Computed values

When the chromium(III) impurity in K₂LiAlF₆ at a pressure of 8 gigapascals is calculated with our DFT code and PySCF (periodic CASCI), the ²E level is 1.932 eV, the ⁴T2 absorption is 2.029 eV, the Stokes shift of ⁴T2 is 0.351 eV and the emission energy is 1.678 eV.

When Cs2NaInF6:Cr³⁺ at 8 GPa is calculated with VASP and PySCF (embedded CASSCF), the ²E level is 2.441 eV, the ⁴T2 absorption is 1.830 eV, the Stokes shift of ⁴T2 is 0.328 eV and the emission energy is 1.502 eV.

When the chromium(III) impurity in Rb₂NaAlF₆ at a pressure of 8 gigapascals is calculated with embedded-cluster CASCI(3,5) on r²SCAN orbitals, the ²E level is 1.962 eV, the Stokes shift of ⁴T2 is 0.307 eV and the emission energy is 1.626 eV.

When K₂SiF₆:Mn4+ (P = 8 GPa) is calculated with our DFT code and PySCF (periodic CASCI), the ²E level is 1.809 eV, the Stokes shift of ⁴T2 is 0.402 eV and the emission energy is 1.809 eV.

We ran VASP and PySCF (embedded CASSCF) on the chromium(III) impurity in Cs₂KScF₆ at a pressure of 2.7 gigapascals and found that its ²E level is 2.445 eV, its Stokes shift of ⁴T2 is 0.313 eV and its emission energy is 1.486 eV.

When the chromium(III) impurity in Rb₂NaGaF₆ at a pressure of 7 gigapascals is calculated with VASP and PySCF (embedded CASSCF), the ²E level is 2.441 eV, the ⁴T2 absorption is 1.911 eV, the Stokes shift of ⁴T2 is 0.291 eV and the emission energy is 1.620 eV.

When Rb₂SiF₆:Mn4+ (P = 3 GPa) is calculated with our DFT code and PySCF (periodic CASCI), the ²E level is 1.808 eV, the Stokes shift of ⁴T2 is 0.415 eV and the emission energy is 1.808 eV.

We ran embedded-cluster CASCI(3,5) on r²SCAN orbitals on the chromium(III) impurity in Rb₂KGaF₆ at a pressure of 2 gigapascals and found that its ²E level is 1.982 eV, its ⁴T2 absorption is 1.794 eV and its emission energy is 1.466 eV.

We ran our DFT code and PySCF (periodic CASCI) on Cr³⁺-doped Cs₂NaYF₆ and found that its ²E level is 1.956 eV, its Stokes shift of ⁴T2 is 0.643 eV and its emission energy is 1.253 eV.

We ran embedded-cluster CASCI(3,5) on r²SCAN orbitals on Rb2NaScF6:Cr³⁺ at 3 GPa and found that its ²E level is 1.968 eV, its ⁴T2 absorption is 1.754 eV and its emission energy is 1.409 eV.

When Cs2LiInCl6:Mo³⁺ at 7 GPa is calculated with VASP and PySCF (embedded CASSCF), the ²E level is 1.701 eV, the Stokes shift of ⁴T2 is 0.492 eV and the emission energy is 1.701 eV.

When Rb2LiInF6:Cr³⁺ at 4 GPa is calculated with our DFT code and PySCF (periodic CASCI), the ²E level is 1.936 eV, the ⁴T2 absorption is 1.856 eV, the Stokes shift of ⁴T2 is 0.434 eV and the emission energy is 1.423 eV.

We ran embedded-cluster CASCI(3,5) on r²SCAN orbitals on the chromium(III) impurity in Cs₂LiScBr₆ at a pressure of 2.5 gigapascals and found that its ²E level is 1.654 eV, its Stokes shift of ⁴T2 is 0.271 eV and its emission energy is 1.016 eV.

We ran VASP and PySCF (embedded CASSCF) on the chromium(III) impurity in Cs₂LiYF₆ at a pressure of 8 gigapascals and found that its ²E level is 2.439 eV, its Stokes shift of ⁴T2 is 0.356 eV and its emission energy is 1.477 eV.

We ran embedded-cluster CASCI(3,5) on r²SCAN orbitals on K₂GeF₆:Mn4+ (P = 6 GPa) and found that its ²E level is 1.800 eV, its Stokes shift of ⁴T2 is 0.371 eV and its emission energy is 1.800 eV.

We ran VASP and PySCF (embedded CASSCF) on Cr³⁺-doped Rb₂LiScCl₆ and found that its ²E level is 2.371 eV, its ⁴T2 absorption is 1.496 eV and its emission energy is 1.175 eV.

We ran VASP and PySCF (embedded CASSCF) on the chromium(III) impurity in K₂NaAlF₆ at a pressure of 3 gigapascals and found that its ²E level is 2.442 eV, its Stokes shift of ⁴T2 is 0.280 eV and its emission energy is 1.707 eV.

When Cs2KGaF6:Cr³⁺ at 7 GPa is calculated with our DFT code and PySCF (periodic CASCI), the ²E level is 1.950 eV, the ⁴T2 absorption is 1.992 eV and the emission energy is 1.580 eV.